{"formula": "a single Cu adatom on one layer of pseudomorphic Cu on W(110)", "xc": "transition-state theory on RPBE with r2SCAN+rVV10's prefactor", "remark": "not checked against measurements; the added element's arrangement is assumed; the prefactor is assumed, and may be tenfold off", "exchange rate per path with a surface atom at 25 °C [s⁻¹]": 2.3e+07, "exchange rate per path with a surface atom at 100 °C [s⁻¹]": 2.3e+08, "exchange rate per path with a surface atom at 250 °C [s⁻¹]": 3.1e+09, "exchange rate per path with a surface atom at 400 °C [s⁻¹]": 1.3e+10}
{"formula": "Cu monomer on a pseudomorphic Ni monolayer supported on Cu(100)", "xc": "transition-state theory on PBEsol", "remark": "not checked against measurements; the added element's arrangement is assumed; the prefactor is assumed, and may be tenfold off", "exchange rate per path with a surface atom at 25 °C [s⁻¹]": 20000, "exchange rate per path with a surface atom at 100 °C [s⁻¹]": 940000, "exchange rate per path with a surface atom at 250 °C [s⁻¹]": 7.5e+07, "exchange rate per path with a surface atom at 400 °C [s⁻¹]": 8.5e+08}
{"formula": "isolated W adatom on Mo(110) whose top layer contains Sn at a fraction of 1/4", "xc": "transition-state theory on RPBE with r2SCAN+rVV10's prefactor", "remark": "not checked against measurements; the added element's arrangement is assumed; the prefactor is assumed, and may be tenfold off", "exchange rate per path with a surface atom at 25 °C [s⁻¹]": 2.1e-20, "exchange rate per path with a surface atom at 100 °C [s⁻¹]": 5.7e-14, "exchange rate per path with a surface atom at 250 °C [s⁻¹]": 1.2e-06, "exchange rate per path with a surface atom at 400 °C [s⁻¹]": 0.014}
{"formula": "Co monomer on Rh(100)", "xc": "transition-state theory on RPBE with r2SCAN+rVV10's prefactor", "remark": "the same calculation in r2SCAN+rVV10 missed its lab check on barriers; the prefactor is assumed, and may be tenfold off", "exchange rate per path with a surface atom at 25 °C [s⁻¹]": 2.7e-06, "exchange rate per path with a surface atom at 100 °C [s⁻¹]": 0.012, "exchange rate per path with a surface atom at 250 °C [s⁻¹]": 170, "exchange rate per path with a surface atom at 400 °C [s⁻¹]": 35000}
{"formula": "a single Mo adatom on Ta(110) with Si in a quarter of its top layer", "xc": "transition-state theory on PBEsol with r2SCAN+rVV10's prefactor", "remark": "not checked against measurements; the added element's arrangement is assumed; the prefactor is assumed, and may be tenfold off", "exchange rate per path with a surface atom at 25 °C [s⁻¹]": 0.00062, "exchange rate per path with a surface atom at 100 °C [s⁻¹]": 1.0, "exchange rate per path with a surface atom at 250 °C [s⁻¹]": 4600, "exchange rate per path with a surface atom at 400 °C [s⁻¹]": 500000}
{"formula": "single Ir adatom on Ir(111) with 25% of the surface-layer atoms replaced by Ag", "xc": "transition-state theory on r2SCAN+rVV10", "remark": "not checked against measurements; the added element's arrangement is assumed; the prefactor is assumed, and may be tenfold off", "exchange rate per path with a surface atom at 25 °C [s⁻¹]": 1.4e-06, "exchange rate per path with a surface atom at 100 °C [s⁻¹]": 0.0069, "exchange rate per path with a surface atom at 250 °C [s⁻¹]": 110, "exchange rate per path with a surface atom at 400 °C [s⁻¹]": 23000}
{"formula": "Mo on Ru(0001)-supported pseudomorphic bilayer Cu (one adatom)", "xc": "transition-state theory on PBEsol with r2SCAN+rVV10's prefactor", "remark": "not checked against measurements; the adatom is metastable, as it's lower once it enters or rearranges the surface; functionals disagree on its spin; the added element's arrangement is assumed; the prefactor is assumed, and may be tenfold off", "exchange rate per path with a surface atom at 25 °C [s⁻¹]": 2.7e+08, "exchange rate per path with a surface atom at 100 °C [s⁻¹]": 1.8e+09, "exchange rate per path with a surface atom at 250 °C [s⁻¹]": 1.6e+10, "exchange rate per path with a surface atom at 400 °C [s⁻¹]": 5.5e+10}
{"formula": "Au monomer on Al(111)", "xc": "transition-state theory on r2SCAN+rVV10", "remark": "this method missed its lab check on barriers; the prefactor is assumed, and may be tenfold off", "exchange rate per path with a surface atom at 25 °C [s⁻¹]": 43, "exchange rate per path with a surface atom at 100 °C [s⁻¹]": 5600, "exchange rate per path with a surface atom at 250 °C [s⁻¹]": 1.4e+06, "exchange rate per path with a surface atom at 400 °C [s⁻¹]": 3.1e+07}
{"formula": "Ru monomer on Ag(100)", "xc": "transition-state theory on PBEsol with r2SCAN+rVV10's prefactor", "remark": "the same calculation in r2SCAN+rVV10 missed its lab check on barriers; the prefactor is assumed, and may be tenfold off", "exchange rate per path with a surface atom at 25 °C [s⁻¹]": 12000, "exchange rate per path with a surface atom at 100 °C [s⁻¹]": 620000, "exchange rate per path with a surface atom at 250 °C [s⁻¹]": 5.6e+07, "exchange rate per path with a surface atom at 400 °C [s⁻¹]": 6.8e+08}